Calculated properties

Within RPBE at r²SCAN's lattice, an oxygen–hydrogen defect pair (Oᵢ–Hᵢ) in diamond cubic silicon (Fd3̄m) (charge +1, Cs symmetry, local vibrational mode: the highest of 4, an asymmetric Si-H-Si stretch) (remark: rough, as the stretch pulls hard on its neighbours) is found to have a harmonic vibrational frequency (64-site supercell, single k-point) of 1833 cm⁻¹.
Within r²SCAN+rVV10, titanium-doped Hf₀.₅Zr₀.₅O₂ in the polar Pca2_1 phase, Ti on 6.25% of cation sites ((001) film at +3% biaxial strain, one quasi-random Hf15Zr15Ti2O64 cell, lowest unconstrained path found for polarization reversal in 32 formula units) (remark: not checked against measurements; the path passes a structure below both polar states; its saddle is one of uniform reversal) is found to have a barrier height for polarization switching of 4.6 meV per formula unit.
Within HSE06, a magnesium dopant on a silicon site (Mg_Si) in beta-silicon nitride (charge -1, spin 1/2, about Cs symmetry, nucleus: Si with 4 N at 1.64 to 1.77 Å, 3.52 Å from the atom with the most spin, mean of 2 alike) is found to have a ∫(ρ↑ − ρ↓) dV over the atom's Voronoi cell of 0.000 electrons, an integrated p spin density inside the atomic PAW sphere of -0.001 electrons and a d-projected spin magnetization within the atom's PAW sphere of 0.001 electrons.
interfacial Zr in the Cu(111)/Si₃N₄(0001) coincidence interface (beta polymorph of Si₃N₄) (most stable interstitial site, one solute atom per 0.50 nm², matched at 9:1 surface cells, rotated by 0°, Si3N4 strained by -0.3% and -0.3%) was studied in r2SCAN (remark: not checked against measurements; an idealized interface, with no sites tried inside the Si3N4), where its segregation energy relative to a substitutional site in bulk Cu (negative = favorable segregation) equals -1.08 eV.
the gas-phase reaction BMe(OMe)2 → BMe(OMe) + OMe was studied in PBE0-D3(BJ) (remark: not checked against measurements), where its enthalpy of bond dissociation at 298 K equals 533.4 kJ mol⁻¹ and its ΔS of reaction at T = 298 K and p = 1 bar equals 180 J/(mol K).
TiPt₈ intermetallic (I4/mmm) (averaged over orientations, single crystal with fully diffuse surfaces) was studied in RPBE + a Boltzmann size-effect model (remark: not checked against measurements; its bulk resistivity comes from a calculation that missed its lab check), where its resistivity of a 5 nm wide square wire at 295 K equals 29.7 μΩ·cm, its resistivity of a 10 nm wide square wire at 295 K equals 21.5 μΩ·cm, its resistivity of a 20 nm wide square wire at 295 K equals 17.2 μΩ·cm and its resistivity of a 50 nm wide square wire at 295 K equals 14.7 μΩ·cm.
CH₃I adsorbed at the Al-terminated γ-TiAl(110) surface was studied in optB88-vdW//rev-vdW-DF2 (remark: the same calculation in rev-vdW-DF2 missed its lab check), where its surface binding energy of the adsorbate, E_b (negative if bound) equals -0.46 eV and its energy of formation from CH₄(g), HI(g) and H₂(g) equals 0.17 eV.
the gas-phase reaction Ru(dmpd)2 + NH3 → Ru(dmpd)(NH2) + Hdmpd (dmpd: 2,4-dimethylpentadienyl) was studied in PBE0-D3(BJ), where its magnitude of the imaginary vibrational frequency at the first-order saddle point equals 897 cm⁻¹, its length of the N-H bond being cleaved at the first-order saddle point equals 1.449 Å, its length of the Ru-C bond being cleaved at the first-order saddle point equals 3.487 Å, its C-H distance of the forming bond at the TS equals 1.269 Å and its Ru-N distance of the forming bond at the TS equals 2.053 Å.
Within HSE06-D3//r²SCAN+rVV10, clean amorphous HfO₂ with adsorbed HF (coverage 0.84 per nm², reacted: split into F (on Hf) and H (on O), 1 F-H bond opened) (remark: not checked against measurements; one small patch, and a learned potential made the glass; other products may be lower) is found to have a reactive adsorption energy from the gas (negative if exothermic) of -2.79 eV.
A silicon–silicon defect pair (Si_Ga–Si_Ga) in InGaZnO₄ (IGZO) (P2/m) (Ga and Zn ordered in rows, charge +2, Ci but nearly C2h symmetry, local vibrational mode: the 2nd highest of 8) was studied in RPBE at r²SCAN's lattice (remark: its lab check passed, but had no case like this), where its wave number within the harmonic approximation equals 912 cm⁻¹.
Within r²SCAN ΔSCF on r²SCAN+rVV10 geometries, a Cl atom (bonded to 3 Ir of the surface) of the adsorbed product of the step TaCl5 → TaCl4* + Cl* on clean Ir(111) (coverage 0.98 per nm²) (remark: not checked against measurements; the product may have lower forms) is found to have a ΔE_B(Cl 2p3/2) vs. the mean for inequivalent Ta-bound Cl in TaCl₅(g) after adding the work function Φ of the adsorbate-free surface of -1.69 eV, an initial-state part of the Cl 2p3/2 shift (relative to Cl bonded to Ta in gaseous TaCl5, the mean over its unlike such atoms, after adding the adsorbate-free surface's work function) of 1.36 eV and a final-state (screening) part of the Cl 2p3/2 shift (relative to Cl bonded to Ta in gaseous TaCl5, the mean over its unlike such atoms, after adding the adsorbate-free surface's work function) of -3.05 eV.
a 4-atom W cluster on α-cristobalite SiO2(101) with 4.9 Si-CH3 per nm² (unreacted with the surface) was studied in PBEsol (remark: the same calculation in r2SCAN+rVV10 missed its lab check; a lower flat form between the capping groups may have been missed; the flat form isn't level), where its energy of the heaped or upright form less the flat-lying form equals -0.75 eV.